According to PBEsol, a (10-10) film of TaW6 (about 10 Å thick ({541} on the underlying cubic axes), with Nb for the outermost W) has a theoretical band gap of 0.00 eV. According to HISS, the (010) surface of Ag2HgGeSSe3 in Cm (4.1 Å film) has a theoretical band gap of 3.19 eV.